{"formula": "hexagonal Gd2O3", "sg": "P-3m1", "xc": "optB88-vdW+U", "computed bandgap energy [eV]": 3.89, "expt.": "Gd2O3 (Ia-3): band gap 5.6 eV"}
{"formula": "CaMgIn", "sg": "P4/nmm", "xc": "DFT-LDA", "computed bandgap energy [eV]": 0.00}
{"formula": "AlSb (aluminium antimonide)", "sg": "P63/mmc", "case": "+1% (0001) biaxial strain", "xc": "DFT (PBEsol)", "computed bandgap energy [eV]": 0.00, "expt.": "unstrained AlSb (sphalerite, F-43m): band gap 1.58 eV (300 K, indirect)"}
{"formula": "CaZn3Ge", "sg": "I4mm", "xc": "vdW-DF-cx", "computed bandgap energy [eV]": 0.00}
{"formula": "CsKSe", "sg": "P42/mmc", "xc": "revM11", "computed bandgap energy [eV]": 5.83}
{"formula": "Sr2AlNbO6 (strontium aluminum niobate)", "sg": "Fm-3m", "case": "+0.5% (110) biaxial strain", "xc": "DFT-LDA", "computed bandgap energy [eV]": 3.00}
{"formula": "NaGaSnO4", "sg": "I-4", "case": "using the NaGaGeO4 cell parameters", "xc": "DFT (r2SCAN)", "computed bandgap energy [eV]": 3.03}
{"formula": "YScGa2", "sg": "Amm2", "xc": "DFT (r2SCAN)", "computed bandgap energy [eV]": 0.00}
{"formula": "NbW4", "sg": "I4/m", "xc": "WC", "computed bandgap energy [eV]": 0.00}
{"formula": "1T-hafnium(IV) selenide", "case": "-3.6% (0001) biaxial strain", "xc": "HSE06+D3(BJ)", "computed bandgap energy [eV]": 0.52, "expt.": "unstrained HfSe2 (CdI2 type, P-3m1): band gap 1.13 eV (indirect, optical absorption)"}
{"formula": "YCo2SiSb", "sg": "I4mm", "xc": "hybrid DFT (HSE06)", "computed bandgap energy [eV]": 0.00}
{"formula": "Ag2SnPbBr6", "sg": "Cm", "case": "-1% biaxial strain in the (001) plane", "xc": "B1WC", "computed bandgap energy [eV]": 3.46}
{"formula": "InHCl", "sg": "I4/mmm", "case": "at 4 GPa", "xc": "evGW@r2SCAN", "computed bandgap energy [eV]": 4.12}
{"formula": "AcScF6", "sg": "R-3m", "case": "at 8 GPa", "xc": "hybrid DFT (HSE06)", "computed bandgap energy [eV]": 9.06}
{"formula": "SnFBr", "sg": "C2/m", "case": "at 8 GPa", "xc": "DD-PBE0", "computed bandgap energy [eV]": 2.80}
{"formula": "LaAg2Si2", "sg": "I4/mmm", "xc": "hybrid DFT (HSE06)", "computed bandgap energy [eV]": 0.00}